First-principles data

- Br/Rh(100) with 10.5 Br atoms nm⁻² adsorbed on the originally clean surface, periodic surface cell, 1.15 nm² in area: r2SCAN+rVV10 (remark: a rebuilt layer, which a real surface needn't reach; from a provisional projection; its electronic state is in doubt; r2SCAN+rVV10's magnetism here may be an artefact) initial-state average ICOHP of the back bonds to Rh left unbroken, for surface Rh that gains 2 added Br neighbours -1.33 eV, ⟨ICOHP⟩ of intact Rh–Rh backbonds, after modification, surface Rh with 2 added Br -1.21 eV